| crystal | system | functional | remark | defect charge q stable over the whole InAs bandgap [e] |
|---|---|---|---|---|
| H_i near HfO2/In-terminated InAs(001) | 0.8 Å into the amorphous HfO2 from interface 1, the upper cation-terminated (001) face of InAs against HfO2, bonded to 1 O at charge +1, bonded to 1 Hf + 1 In at charge -1 | TASK | one site in one model; shallow levels aren't counted | 1 |